Simulation summary

compound; case; method; normal traction at 18% strain [GPa]; normal traction at 21% strain [GPa]; normal traction at 22.5% strain [GPa]
substitutional Pb at the Σ5(210)[001] symmetric tilt grain boundary in fcc Cu; one lead atom for every 0.14 nm² of grain boundary, elongated normal to it at 0 K with transverse dimensions constrained, 30-site bicrystal of least width 3.6 Å, boundaries separated by 12 Å, strain based on the clean bicrystal's length, positive values tensile; GGA-PBEsol; 9.5; 10.2; 10.4